Formula & Space group & System & Functional & Remark & Result \\
\hline
tetragonal BaMgAlSn2 & I-4m2 & strained +2.25% in shear between [001] and [100] & DFT-HSE06 & without LO-TO splitting & highest Γ-point phonon frequency 245 cm⁻¹ \\
hexagonal Ba2SrCl6 & P-62m & strained +1.5% in shear between [1-100] and [0001] & DFT-PBEsol & - & lowest zone-center optical phonon frequency (negative if imaginary) 54.99 cm⁻¹; average electronic part of the relative permittivity 3.432; static refractive index n(0) averaged over directions 1.853 \\
La2InSi & Amm2 & - & DFT-PBEsol & - & formation energy -0.59 eV per atom \\
orthorhombic Ba4Pt4ZnCd3 & Imm2 & - & PET-MAD-S 1.6 (machine-learned potential) & - & transverse wave speed cT in a polycrystalline solid 1.369 km s⁻¹; Debye temperature from elastic wave velocities 151.3 K \\